Calculated properties

At the r²SCAN on r²SCAN+rVV10 geometries level, one NO molecule in a-SiBCN containing 8 at.% H (Si28B24N54C8H10 cell) (at one cell's lowest site, centred 2.65 Å from the nearest atom of the undisturbed glass, closest contact O to H 2.35 Å) (remark: not checked against measurements; the glass is a bond-switching model; the search can miss sites where the gas takes an electron or reacts; for the intact gas, which may also react with the glass) shows an energy of solution from the gas phase (negative if energetically favourable) of -0.17 eV. At the RPBE-D3//r²SCAN+rVV10 level, NO on C-type (bixbyite) In2O3(111) after fluorination to 3.4 bridging F per square nanometre (coverage 0.56 per nm², intact) (remark: not checked against measurements; a self-trapped state could be lower; the gap nearly closes, so it's sensitive to the cell and method; a bond of the surface opens) shows an adsorption energy (negative if bound) of -0.20 eV. According to r²SCAN on HSE06 geometries, a Hg dopant on a Ga site in monoclinic Ga2O3 (charge +1, spin 1, on the Ga site with 6 O at a mean 2.00 Å, about Cs symmetry, nucleus: Ga with 6 O at 1.92 to 2.08 Å, 3.14 Å from the atom with the most spin, mean of 2 alike) has an e²qQ/h for ⁶⁹Ga of 5.16 MHz and an atomic spin population (Voronoi partitioning) of -0.003 electrons. At the DD-r²SCAN level, interstitial H adjacent to an O-site vacancy in alpha-quartz SiO2 (net spin 1 μB at charge 0 and 0 μB at charge -1, in a metastable form at charge 0) (remark: one charge is never the lowest (negative U); other motions may carry the capture; one vibration describes it poorly; such barriers missed their lab check, and real ones can be far lower) shows a Marcus electron-capture barrier, q = 0 of 0.07 eV.